DFT results

compound & case & method & remark & core-level Co 2p3/2 binding-energy shift (relative to the substrate's own line) [eV] \\
\hline
clean Co(0001) surface & surface Co atom (bonded to 9 Co, and to Cl of the adsorbate; 0.1 Å above the adsorbate-free surface's top heavy atom; one of 8 alike) beside the adsorbed product of the step TaCl5 → TaCl4* + Cl*, areal coverage of 1.19 per square nanometer & RPBE ΔSCF on r²SCAN+rVV10 geometries & its lab check passed, but had no case like this; the product may have lower forms; about the mean of a spin-split line & -0.22 \\